Computed values

TaTi2Si3 [P2/m], neutral Si vacancy (next to 4 Si, 4 Ta and 4 Ti), 36-atom cell, from the pure elements | SG4 (remark: doubtful: it includes the strain energy of another functional's geometry) | ΔEf 2.44 eV
rhombohedral AuSn2Sb [R-3m], neutral Sb-on-Au antisite defect, 28-atom cell, from the pure elements | PET-OMat-S (machine-learned potential) | ΔEf 0.64 eV
Ba5LaO6 [C2/m], neutral He interstitial, 36-atom cell, from the pure elements | HSE06 (remark: doubtful: it includes the strain energy of another functional's geometry) | ΔEf 1.02 eV
Hf3TiNbN5 [R3m], neutral Hf-on-Nb antisite, 40-atom cell, from the pure elements | PBEsol (remark: doubtful) | ΔEf -1.47 eV
rhombohedral La2ScAlO6 [R3], neutral Al interstitial, 30-atom cell, from the pure elements | PBEsol | ΔEf 2.18 eV
triclinic CuHgF5 [P-1], neutral vacancy on the F sublattice (next to 2 Cu), 28-atom cell, from the pure elements | mBEEF (remark: doubtful: it includes the strain energy of another functional's geometry) | ΔEf 2.01 eV
rhombohedral MgNi6Ga8 [R-3], neutral Ni interstitial, 30-atom cell, from the pure elements | HSE06 (remark: doubtful: it includes the strain energy of another functional's geometry) | ΔEf -0.34 eV
tetragonal Ru2NiCu [P4/mmm], neutral Cu-on-Ru antisite defect, 36-atom cell, from the pure elements | optB88-vdW (remark: doubtful: it includes the strain energy of another functional's geometry) | ΔEf -0.49 eV